| compound | method | mixing enthalpy ΔH_mix relative to the binaries [meV atom⁻¹] |
|---|---|---|
| 3C-BN (20 µm thick, doping 2e15 cm⁻³) | DFT-PBEsol | 0.0 |